crystal, symmetry, theory, remark, ΔEf [eV atom⁻¹]
Rh2CoSi, I4/mmm, PBEsol, -, -0.4
GdRhGa, P-62m, MACE-MPA-0 (machine-learned potential), -, -0.9
Nb2CSe2, R-3m, PET-MAD-S 1.6 (machine-learned potential), doubtful: it includes the strain energy of another functional's geometry, -0.9
K3Na2Br5, I4/mmm, MS0, doubtful: it includes the strain energy of another functional's geometry, -1.8